First-principles data

A Si atom (bonded to 3 Cl and Si) of intact adsorbed Si2Cl6 on adsorbate-free Si(100) with buckled Si-Si dimers in a p(2×2) arrangement (coverage 0.85 × 10¹⁴ cm⁻²) was studied in PBEsol ΔSCF on r2SCAN+rVV10 geometries (remark: its lab check passed, but had no case like this; at best metastable, as a reacted form is lower; less sure, as electrons probably drifted into a level that the hole pulls down), where its Si 2p3/2 core-level binding energy (CLBE, from the surface's pre-adsorption vacuum level, aligned to one measured peak) equals 106.94 eV and its Si 2p3/2 binding energy shift relative to the substrate peak equals 2.60 eV.